First-principles data

La2Ni4ZnGe3 (space group P-4m2, tetragonal), at the lattice parameters of La2Rh4ZnGe3
functional: r²SCAN
lowest optical phonon frequency at Γ (imaginary shown as negative): 55.58 cm⁻¹